Task: estimate the r²SCAN result for a neutral oxygen monovacancy (VO) in Sr2RhHfO6 [C2/m, monoclinic].
Answer: M_tot(with vacancy) − M_tot(pristine) -2.02 μB

Q: What does r2SCAN+rVV10 give for Bi3TeS6 [P2_1/m, monoclinic]?
A: The formation energy per atom is -0.32 eV per atom.

Task: estimate the HSE result for Sr3LaZnRuO8 [Amm2, orthorhombic].
Answer: calculated lowest direct bandgap 2.57 eV and calculated band gap with SOC 2.54 eV

Q: What does r²SCAN give for Na2PtH2F8 [C2/m, monoclinic]?
A: The atomic volume is 11.4 Å³ per atom.

Task: estimate the HSE result for BiMgO3 [R3, rhombohedral].
Answer: calculated electronic band gap 1.98 eV

Q: What does r²SCAN give for the (311) surface of Th6Mn23-type Zr6Fe23 [Fm-3m]?
A: The specific surface energy is 2.48 J/m².

Task: estimate the r²SCAN result for CaY [R-3m, rhombohedral].
Answer: mass density 2.86 g/cm3, ΔE vs. competing phases 45 meV/atom, E_coh 3.06 eV per atom and total density of states (TDOS) at E_F 0.85 per eV per atom

Task: estimate the RPBE result for Th2Zr3Si4(100) surface [P2_1/c, monoclinic].
Answer: ΔE_N (RPBE) -1.36 eV

Q: What does r2SCAN+rVV10 give for Hf3Si(120) surface [P4_2/n, tetragonal]?
A: The work function Φ is 3.84 eV.

Task: estimate the r²SCAN result for NaHf4N5 [Immm, orthorhombic].
Answer: atomic volume 11.7 Å³ per atom

Task: estimate the r2SCANh result for Ca7HgNb16O32 [Cm, monoclinic].
Answer: net magnetic moment μ 0.00 μ_B/atom

Experimentally, CaSnO3 (Pnma) has a density of 5.572 g/cm³ (perovskite type, X-ray cell volume).
Q: What does r2SCAN+rVV10 give for CaSnO3 [Pnma, orthorhombic]?
A: The mass density is 5.60 g/cm3, the ΔE vs. competing phases is -31 meV/atom and the E_coh is 5.42 eV per atom.